DFT results

Q: What does DFT (r2SCAN) give for CsSb2F7 (C2/c, #15)?
A: The constant-volume specific heat capacity at 298 K is 0.431 J g⁻¹ K⁻¹.

Q: What does r2SCAN+U give for TiMnSr4O8 (Cmmm, #65)?
A: The root-mean-square displacement of Sr along one axis at 298 K is 0.073 Å, the root-mean-square displacement of Mn along one axis at 298 K is 0.053 Å, the root-mean-square displacement of Ti along one axis at 298 K is 0.060 Å and the root-mean-square displacement of O along one axis at 298 K is 0.080 Å.

Task: estimate the r2SCAN + spin-orbit coupling result for Cu3RbS2 (C2/m, #12) (remark: The undoped crystal's own electrons and holes change the coefficient by 10 μV/K or more up to 10¹⁹ per cm³ at 900 K, and the second set's often at heavier doping and lower temperature too. Those values hang on the gap, and on giving electrons and holes the same relaxation time. r2SCAN usually makes a gap too narrow. HSE06 gives these bands a gap of 1.54 eV).
Answer: 600 K thermoelectric power (TEP) without doping -307 μV K⁻¹ and 900 K thermoelectric power (TEP) without doping -215 μV K⁻¹

Q: What does r2SCAN+U give for Al4Mn3YO12 (Im-3, #204) (for T = 600 K)?
A: The ω at 50% κph accumulation (100 nm grains) is 112 cm⁻¹ and the ω at 90% κph accumulation (100 nm grains) is 481 cm⁻¹.

Q: What does r2SCAN + spin-orbit coupling give for electron carriers in YB4 (P4/mbm, #127) (remark: The undoped crystal's own electrons and holes change the coefficient by 10 μV/K or more up to 10²¹ per cm³ at 300 K, up to 10²¹ at 600 K and up to 10²¹ at 900 K, and the second set's often at heavier doping and lower temperature too. Those values, of which some even have their sign reversed, hang on the overlap, and on giving electrons and holes the same relaxation time. r2SCAN can close a real gap. HSE06 gives these bands no gap)?
A: The thermopower at 900 K for a doping level of 1e+18 cm⁻³ is 2 μV K⁻¹, the thermopower at 900 K for a doping level of 1e+19 cm⁻³ is 2 μV K⁻¹, the thermopower at 900 K for a doping level of 1e+20 cm⁻³ is 1 μV K⁻¹ and the thermopower at 900 K for a doping level of 1e+21 cm⁻³ is -8 μV K⁻¹.

Q: What does HSE06 + spin-orbit coupling give for electron carriers in AgYS2 (P3m1, #156)?
A: The thermopower at 600 K for a doping level of 1e+18 cm⁻³ is -722 μV K⁻¹, the thermopower at 600 K for a doping level of 1e+19 cm⁻³ is -524 μV K⁻¹, the thermopower at 600 K for a doping level of 1e+20 cm⁻³ is -328 μV K⁻¹ and the thermopower at 600 K for a doping level of 1e+21 cm⁻³ is -151 μV K⁻¹.

Task: estimate the HSE06 + spin-orbit coupling result for electrons in La2NCl3 (Ibam).
Answer: thermopower at 300 K for a doping level of 1e+18 cm⁻³ -546 μV K⁻¹, thermopower at 300 K for a doping level of 1e+19 cm⁻³ -349 μV K⁻¹, thermopower at 300 K for a doping level of 1e+20 cm⁻³ -164 μV K⁻¹ and thermopower at 300 K for a doping level of 1e+21 cm⁻³ -69 μV K⁻¹

Q: What does DFT (r2SCAN) give for InPSe3S (P1, #1)?
A: The hole Fröhlich coupling constant is 1.2 and the electron Fröhlich coupling constant is 1.4.

Task: estimate the r2SCAN+U+rVV10 result for Mn3Tl2Cl8 (C2/m, #12).
Answer: average vibrational frequency of the thallium atoms 43 cm⁻¹, average vibrational frequency of the manganese atoms 148 cm⁻¹ and average vibrational frequency of the chlorine atoms 156 cm⁻¹

Q: What does r2SCAN + spin-orbit coupling give for electron carriers in Ca2S2O7 (P-1, #2)?
A: The thermopower at 900 K for a doping level of 1e+18 cm⁻³ is -760 μV K⁻¹, the thermopower at 900 K for a doping level of 1e+19 cm⁻³ is -562 μV K⁻¹, the thermopower at 900 K for a doping level of 1e+20 cm⁻³ is -364 μV K⁻¹ and the thermopower at 900 K for a doping level of 1e+21 cm⁻³ is -170 μV K⁻¹.

Task: estimate the DFT (r2SCAN) result for CaSeO3 (P2_1/c, #14) (for T = 300 K).
Answer: lattice thermal conductivity κL of an individual 100 nm crystallite along the a axis 1.7 W/(m·K), lattice thermal conductivity along the b axis within a single 100 nm grain 2.8 W/(m·K) and grain-interior phonon thermal conductivity parallel to c at 100 nm grain size 2.4 W/(m·K)

Q: What does DFT (r2SCAN) give for Ba2Mg2CuP3 (P63/mmc) (at 600 K)?
A: The ω at 50% κph accumulation (100 nm grains) is 84 cm⁻¹ and the ω at 90% κph accumulation (100 nm grains) is 213 cm⁻¹.

Q: What does DFT (r2SCAN) give for BaCaRu2O8 (R-3)?
A: The average vibrational frequency of the barium atoms is 71 cm⁻¹, the average vibrational frequency of the calcium atoms is 204 cm⁻¹, the average vibrational frequency of the ruthenium atoms is 230 cm⁻¹ and the average vibrational frequency of the oxygen atoms is 390 cm⁻¹.

Task: estimate the r2SCAN + spin-orbit coupling result for Ag2S (P2_12_12_1, #19) (remark: The undoped crystal's own electrons and holes change the coefficient by 10 μV/K or more up to 10²⁰ per cm³ at 300 K, up to 10²⁰ at 600 K and up to 10²⁰ at 900 K, and the second set's often at heavier doping and lower temperature too. Those values, of which some even have their sign reversed, hang on the overlap, and on giving electrons and holes the same relaxation time. r2SCAN can close a real gap. HSE06 gives these bands a gap of 0.11 eV).
Answer: intrinsic conductivity normalised by the relaxation time τ at 300 K 1.9 ×10¹⁸ per Ω m s, intrinsic conductivity normalised by the relaxation time τ at 600 K 4.2 ×10¹⁸ per Ω m s and intrinsic conductivity normalised by the relaxation time τ at 900 K 7.1 ×10¹⁸ per Ω m s

Q: What does DFT (r2SCAN) give for Cs2K2TeO5 (P42/mnm)?
A: The high-frequency relative permittivity is 2.93, the ionic dielectric constant is 6.08, the refr. index is 1.71, the refractive index anisotropy (Δn) is 0.047, the normal-incidence reflectance below the band gap is 0.069 and the electronic dipole polarizability is 18.9 Å³ per formula unit.

Q: What does r2SCAN + spin-orbit coupling give for Ag5PTe2S4 (Amm2) (remark: The undoped crystal's own electrons and holes change the coefficient by 10 μV/K or more up to 10²⁰ per cm³ at 300 K, up to 10²¹ at 600 K and up to 10²¹ at 900 K, and the second set's often at heavier doping and lower temperature too. Those values, of which some even have their sign reversed, hang on the overlap, and on giving electrons and holes the same relaxation time. r2SCAN can close a real gap. HSE06 gives these bands a gap of 0.16 eV)?
A: The 300 K thermoelectric power (TEP) without doping is -133 μV K⁻¹, the 600 K thermoelectric power (TEP) without doping is -92 μV K⁻¹ and the 900 K thermoelectric power (TEP) without doping is -60 μV K⁻¹.

Task: estimate the PBEsol + spin-orbit coupling result for Ga2PtLi (Fm-3m, #225).
Answer: superconducting energy gap 0.066 meV, superconducting London penetration depth 36 nm, coherence length 2200 nm, γ (with electron-phonon mass enhancement) 3.1 mJ/(K² mol of formula units), spin-summed density of states at the Fermi energy 0.23 per eV per atom and plasma frequency 6.6 eV

Q: What does DFT (r2SCAN) give for NaGe2N3 (Cmc2_1, #36)?
A: The average volume per atom is 12.2 Å³/atom.

Q: What does HSE06 + spin-orbit coupling give for p-type carriers in Ta2ZnO6 (Imm2, #44)?
A: The thermopower at 300 K for a doping level of 1e+18 cm⁻³ is 643 μV K⁻¹, the thermopower at 300 K for a doping level of 1e+19 cm⁻³ is 445 μV K⁻¹, the thermopower at 300 K for a doping level of 1e+20 cm⁻³ is 253 μV K⁻¹ and the thermopower at 300 K for a doping level of 1e+21 cm⁻³ is 87 μV K⁻¹.

Q: What does DFT (r2SCAN) give for the Cu(2p) photoemission peak of CuYBaSe3 (Cmcm, #63) (reference: copper, in space group 225)?
A: The EB measured from E_VBM is 932.33 eV, the ΔBE is -0.37 eV, the ΔBE (initial-state contribution) is -1.41 eV and the final-state contribution to the CLS is 1.04 eV.

Task: estimate the HSE06 + spin-orbit coupling result for p-type carriers in RhNiAs (P4/nmm, #129).
Answer: thermopower at 900 K for a doping level of 1e+18 cm⁻³ -15 μV K⁻¹, thermopower at 900 K for a doping level of 1e+19 cm⁻³ -15 μV K⁻¹, thermopower at 900 K for a doping level of 1e+20 cm⁻³ -15 μV K⁻¹ and thermopower at 900 K for a doping level of 1e+21 cm⁻³ -15 μV K⁻¹

Q: What does r2SCAN+U give for GaMn2ZnO6 (P1, #1) (for T = 300 K)?
A: The wavenumber below which vibrational modes carry 50% of the heat current is 67 cm⁻¹ and the wavenumber below which vibrational modes carry 90% of the heat current is 183 cm⁻¹.

Task: estimate the r2SCAN + spin-orbit coupling result for p-type carriers in B2S2O9 (C2, #5).
Answer: thermopower at 900 K for a doping level of 1e+18 cm⁻³ 851 μV K⁻¹, thermopower at 900 K for a doping level of 1e+19 cm⁻³ 652 μV K⁻¹, thermopower at 900 K for a doping level of 1e+20 cm⁻³ 454 μV K⁻¹ and thermopower at 900 K for a doping level of 1e+21 cm⁻³ 258 μV K⁻¹

Task: estimate the HSE06 + spin-orbit coupling result for Ge3SeS2 (P2_1/m, #11).
Answer: 600 K thermoelectric power (TEP) without doping -410 μV K⁻¹ and 900 K thermoelectric power (TEP) without doping -278 μV K⁻¹